{"formula": "bismuth oxyselenide (Bi2O2Se)", "sg": "I4/mmm, no. 139", "case": "(112) face", "xc": "r2SCAN+rVV10", "specific surface energy [J/m2]": 0.70}
{"formula": "NbCrCaSrO6(11-1)", "sg": "Pc, no. 7", "xc": "DFT-PBEsol", "specific surface energy [J/m2]": 1.27}
{"formula": "HfZrCoAs", "sg": "P21/m", "case": "(10-1) surface", "xc": "DFT-r2SCAN", "specific surface energy [J/m2]": 1.62}
{"formula": "CuHfSiAs(112)", "sg": "P4/nmm, no. 129", "xc": "r2SCAN+rVV10", "specific surface energy [J/m2]": 1.65}
{"formula": "Ti7GeO16", "sg": "Pc", "case": "(010) surface", "xc": "DFT-r2SCAN", "specific surface energy [J/m2]": 2.07}
{"formula": "Sc2Zn2O5(01-18)", "sg": "R3m, no. 160", "xc": "DFT-r2SCAN", "specific surface energy [J/m2]": 1.11}
{"formula": "InYSe3(10-17)", "sg": "R3m, no. 160", "xc": "r2SCAN+rVV10", "specific surface energy [J/m2]": 0.62}
{"formula": "WTa18Ge11(20-1)", "sg": "C2, no. 5", "xc": "DFT-r2SCAN", "specific surface energy [J/m2]": 1.70}